First-principles data

r2SCAN+rVV10 shifted to the HSE06 gap predicts that RbK2MgBr5 [Immm] has a RI (long-wavelength limit) of 1.67, an optical permittivity ε_opt of 2.80, a 589 nm refractive index of 1.70, a long-wavelength birefringence of 0.007, a Δn at 589 nm of 0.007 and an Abbe number (ν_d) of 37.

r2SCAN+rVV10 shifted to the HSE06 gap gives monoclinic C8H4F4N2O4 [C2/c] a RI (long-wavelength limit) of 1.70, an optical permittivity ε_opt of 2.89, a 589 nm refractive index of 1.74, a long-wavelength birefringence of 0.238, a Δn at 589 nm of 0.265 and an Abbe number (ν_d) of 26.

r2SCAN shifted to the HSE06 gap gives monoclinic PaAlBaO5 [C2/c] a RI (long-wavelength limit) of 1.83, an optical permittivity ε_opt of 3.33, a 589 nm refractive index of 1.85, a long-wavelength birefringence of 0.036, a Δn at 589 nm of 0.038 and an Abbe number (ν_d) of 45.

r2SCAN+rVV10 shifted to the HSE06 gap gives Cs2RbTl3Br6 [C2/m] a RI (long-wavelength limit) of 1.86, an optical permittivity ε_opt of 3.47, a 589 nm refractive index of 1.92, a long-wavelength birefringence of 0.019, a Δn at 589 nm of 0.023 and an Abbe number (ν_d) of 22.

r2SCAN+rVV10 shifted to the HSE06 gap predicts that cubic HoLiFr2Br6 [Fm-3m] (remark: 4f levels left out) has a RI (long-wavelength limit) of 1.83, an optical permittivity ε_opt of 3.35, a 589 nm refractive index of 1.86, an Abbe number (ν_d) of 34, a direct absorption edge (α = 1 μm⁻¹) of 5.61 eV and a computed E_onset − E_g of 0.16 eV.

r2SCAN shifted to the HSE06 gap predicts that monoclinic Pb2K2RbF7 [C2/m] has a RI (long-wavelength limit) of 1.58, an optical permittivity ε_opt of 2.49, a 589 nm refractive index of 1.60, a long-wavelength birefringence of 0.015, a Δn at 589 nm of 0.015 and an Abbe number (ν_d) of 34.

r2SCAN shifted to the HSE06 gap gives trigonal Ti2MnAg2S6 [P-31m] a RI (long-wavelength limit) of 3.62, an optical permittivity ε_opt of 13.1, a 589 nm refractive index of 3.77, a long-wavelength birefringence of 0.410, a Δn at 589 nm of 0.612 and a direct absorption edge (α = 1 μm⁻¹) of 1.26 eV.

r2SCAN shifted to the HSE06 gap gives triclinic RbSbClF3 [P-1] a RI (long-wavelength limit) of 1.69, an optical permittivity ε_opt of 2.84, a 589 nm refractive index of 1.72, a long-wavelength birefringence of 0.123, a Δn at 589 nm of 0.139 and an Abbe number (ν_d) of 30.

r2SCAN shifted to the HSE06 gap gives Ba2AlTaO6 [R-3m] a RI (long-wavelength limit) of 1.99, an optical permittivity ε_opt of 3.94, a 589 nm refractive index of 2.02, a long-wavelength birefringence of 0.002, a Δn at 589 nm of 0.003 and an Abbe number (ν_d) of 41.

r2SCAN+U+rVV10 shifted to the HSE06 gap gives rhombohedral MoRb2Cl6 [R-3m] a RI (long-wavelength limit) of 1.93, an optical permittivity ε_opt of 3.74, a 589 nm refractive index of 2.03, a direct absorption edge (α = 1 μm⁻¹) of 1.69 eV, a computed E_onset − E_g of 0.19 eV and a direct absorption edge (α = 10 μm⁻¹) of 2.63 eV.

r2SCAN+rVV10 shifted to the HSE06 gap predicts that monoclinic C16H16CdO10S [C2] has a RI (long-wavelength limit) of 1.75, an optical permittivity ε_opt of 3.05, a 589 nm refractive index of 1.79, a long-wavelength birefringence of 0.110, a Δn at 589 nm of 0.114 and an Abbe number (ν_d) of 25.

r2SCAN+rVV10 shifted to the HSE06 gap gives monoclinic PuAgBr6 [C2/m] a RI (long-wavelength limit) of 2.47, an optical permittivity ε_opt of 6.10, a 589 nm refractive index of 2.23, a long-wavelength birefringence of 0.237, a Δn at 589 nm of 1.927 and a direct absorption edge (α = 1 μm⁻¹) of 1.22 eV.